First-principles data

Formula, Symmetry, Case, Theory, Remark, Result
"halite-structure MgO with 2 Al at Mg sites plus 1 Mg vacancy, 16 formula units per cell", -, "minimum-energy configuration among those sampled, fully optimized, I4/mmm symmetry, a ≤ b ≤ c in pseudocubic notation", r2SCAN+rVV10, not checked against measurements, a-axis lattice constant 4.152 Å; unit-cell dimension b 4.157 Å; c 4.157 Å; volume per formula unit 17.94 Å³
the reaction Ru(Me-amd)2(CO)2(g) + Al(CH3CH(CH2)CH3)3(g) → RuAl(s) + 3 CH3C(CH2)CH3(g) + 4/3 CH3CCH(g) + 4 HCN(g) + 2 CO(g) + 35/6 H2(g), -, "Me-amd: N,N'-dimethylacetamidinate", CCSD(T) with measured sublimation enthalpies and rev-vdW-DF2's formation energy of the solid, -, enthalpy change of the reaction at 298 K 9.08 eV
θ-alumina, -, "N–H defect pair (N_O–H_i), +1 charge state, spin-1/2, at the O site with 3 Al neighbors at an average distance of 1.79 Å, near-C1 symmetry", HSE06 hybrid DFT, this charge is never the stable one, combined contribution of all aluminum atoms to the net spin magnetisation 0.01 electrons; combined contribution of all hydrogen atoms to the net spin magnetisation 0.00 electrons; combined contribution of all nitrogen atoms to the net spin magnetisation 0.85 electrons; combined contribution of all oxygen atoms to the net spin magnetisation 0.14 electrons
amorphous In-Zn-O with In:Zn = 1:5, -, "Zn atom (bonded to 4 O; 3.59 Å from the defect) (the lower in coupling of 2 such) at an O vacancy holding one H (charge +1; as H on metal; the missing O was bonded to 2 In and 2 Zn; nearest metals Zn at 2.0 Å, Zn at 2.0 Å, In at 2.2 Å, In at 2.9 Å and Zn at 3.2 Å)", LAK on r2SCAN geometries, such values missed their lab check; a learned potential made the glass, electric quadrupole interaction constant C_Q(⁶⁷Zn) -19.3 MHz
Ti substituting for Al at the coincidence interface of Al-terminated θ-CuAl2(001) with Ti(0001), -, "solute coverage 1 atom per 1.08 nm², 3:15 coincidence cell, 15° rotation, Ti strained 0.1% and -3.6%", r2SCAN meta-GGA, "not checked against measurements; an idealized interface, with no sites tried inside the Ti; the partner has distorted; the host has moments that may be an artifact; the interface was relaxed in a higher electronic state", "minimum segregation energy over all sites, relative to a substitutional site in bulk CuAl2 (negative if bound) -0.19 eV"
"a-SiOₓ (x = 1.5, Si44O66 model)", -, "reaction Si-Si + HCl → Si-Cl + H-Si of one molecule with one Si-Si bond, Si–Si bond of 2.42 Å selected to give a low product energy, with 2 O and 2 Si around the attacked Si and 2 O plus 2 Si on the leaving Si, at angles of 102°, 111° and 117° to the bond", r2SCAN on r2SCAN+rVV10 geometries, not checked against measurements; the glass is a bond-switching model, ΔE(free molecule + empty glass → pre-reaction complex) 0.06 eV
Al(C2H5)2Cp adsorbed on Al/Cu-terminated θ-CuAl2(101), -, -, detailed balance with unit sticking on r2SCAN+rVV10//rev-vdW-DF2, the same calculation in rev-vdW-DF2 missed its lab check on binding energies, log10 k_des (s⁻¹) at 200 °C 1.7; log10 k_des (s⁻¹) at 300 °C 4.5; log10 k_des (s⁻¹) at 400 °C 6.4
ordered Hf0.5Zr0.5O2, #7, "Al–F defect pair (Al_Hf–F_O), polar orthorhombic phase, Hf and Zr in alternate (001) planes, charge -1, spin 1/2, on the O site with 2 Hf and 1 Zr at a mean 2.11 Å, about C1 symmetry, nucleus: Zr with 7 O at 2.04 to 2.30 Å, 3.55 Å from the atom with the most spin", PBEsol on HSE06 geometries, "hardly checked against measurements for such a metal; much of the isotropic part may be the PAW potential's error; the isotropic part is numerically unsure by about 3 MHz; the orbital term is left out, and may be large; the isotropic part lacks core polarization", isotropic component of the ⁹¹Zr hyperfine tensor -7.01 MHz
"Al(CH3CH(CH2)CH3)Cl2* -> AlCl2* + CH3CH(CH2)CH3* on D023-ZrAl3(110), Al terminated", -, -, optB88-vdW//rev-vdW-DF2, the same calculation in rev-vdW-DF2 missed its lab check, activation energy from the adsorbed reactant 0.49 eV; TS energy vs. gas-phase reactant -1.63 eV
amorphous-phase InGaZnO4, -, "reaction Ga-O + H2O → Ga-OH + H-O of one molecule with one Ga-O bond, single typical site, bond length 1.84 Å, target Ga coordination: 4 O, leaving O coordination: 2 Ga and 1 Zn, angles to the bond at O: 115°, 122°", PBE0-D3(BJ) on r2SCAN+rVV10 geometries, the same calculation in r2SCAN+rVV10 missed its lab check on reaction energies; a learned potential made the glass; other bonds change too; the search is unsure in glasses with a metal; the attacked bond doesn't fully break, "ΔE_rxn (vs. free molecule + empty glass, negative = favourable) 0.95 eV"
transition state for diffusion of H into the stepped Ru(10-15) surface, -, "9.9 hydrogen atoms per square nanometre adsorbed (10 per cell), the most weakly bound one between its most stable site up to 2.15 Å deep and its most stable site 2.15 to 4.3 Å deep, the others staying on the surface", rev-vdW-DF2, -, vibrational wavenumber of H in the frozen host (lower of two modes normal to the path) 1770 cm^-1; frozen-host vibration frequency of the hydrogen atom for the harder of its two modes transverse to the path 1842 cm^-1
amorphous Ga-Zn-O with Ga:Zn = 1:5, -, "Zn atom (with a share of the trapped electrons; neighbours O at 1.96, 2.05 and 2.19 Å; nearest metal Zn at 2.64 Å; 1.65 Å from the defect) at an O vacancy (charge 0; the missing O was bonded to 4 Zn; nearest metals Zn at 1.6 Å, Zn at 1.7 Å, Zn at 1.7 Å, Zn at 2.0 Å and Zn at 3.1 Å)", r2SCAN ΔSCF, not checked against measurements; a learned potential made the glass, Zn 2p XPS binding energy shift vs. the mean over Zn atoms in the defect-free film 0.74 eV
"near-interface Ge vacancy, SiO2 on relaxed (001) Si0.25Ge0.75", -, "9.0 Å from interface 2 on the Si0.25Ge0.75 side, at a site with 3 Ge and 1 Si nearest neighbours", HISS, one site in one model; one charge is only metastable; not converged with the cell's size; the same calculation in HSE06 missed its lab check, -3/-4 CTL relative to the Si0.25Ge0.75 VBM 1.52 eV
titanium aluminide (TiAl), #123, "free-standing 3.01 nm thick (111) film, hkl and uvw in the 4-atom cell basis, number of atomic layers = 13, temperature 300 K, transport direction [1-10]", PBEsol on rescaled r2SCAN geometries, not checked against measurements; functionals differ widely on its moments, G_ball/W (ΔE_F = -0.2 eV) 24.4 G₀/nm; G_ball/W (ΔE_F = -0.1 eV) 23.4 G₀/nm; G_ball/W (ΔE_F = +0.1 eV) 22.6 G₀/nm; G_ball/W (ΔE_F = +0.2 eV) 21.2 G₀/nm
periclase (magnesium oxide), -, "Al–vacancy defect pair (Al_Mg–V_Mg), charge +1, spin 1, about C2v symmetry, nucleus: Al with 6 O at 1.91 to 2.05 Å, part of the defect, 3.58 Å from the atom with the most spin", DD-PBE0 on HSE06 geometries, the isotropic part lacks core polarization, ²⁷Al Fermi contact coupling A_iso -0.63 MHz; b(²⁷Al) = (A_∥ − A_iso)/2 0.22 MHz
MoO2I2 on (110)-oriented tetragonal MoSi2 with a mixed Mo/Si terminating layer, -, -, rev-vdW-DF2, -, ZPE change on adsorption -0.01 eV; net atoms-in-molecules (AIM) charge of the adsorbate -1.40 e; ΔΦ_ads at an area of 1.25 nm² per adsorbate 0.36 eV; largest harmonic frequency of the adsorbed species 595 cm^-1